Computed values

At the r2SCAN+rVV10 shifted to the HSE06 gap level, Cs2VPoSe2 (C2/m) shows a refractive index at 589 nm (along b) of 2.16, a refractive index at 589 nm (at 20° from a) of 2.54 and a refractive index at 589 nm (at 15° from c) of 2.96.
According to r2SCAN+rVV10 shifted to the HSE06 gap, CuC3N3H4Cl (No. 2) has a refractive index at 589 nm (at 48° from c) of 1.66, a refractive index at 589 nm (nearly perpendicular to the ac plane) of 1.87 and a refractive index at 589 nm (at 24° from a) of 1.98.